Within r²SCAN+U, NaCeIn2Br6 (R3) is found to have a net magnetization of 0.10 μB per atom.
Within r²SCAN+rVV10 shifted to the HSE06 gap, C₁₂H₁₄FeN₄O₆ (P-1) is found to have a n(0) of 1.87, a high-frequency dielectric constant of 3.48, an optical birefringence (λ → ∞) of 0.655, a birefringence value (Δn) at λ = 589 nm of 0.658, a direct absorption onset at α = 1 μm⁻¹ of 1.78 eV and a calculated absorption onset energy minus bandgap of 0.00 eV.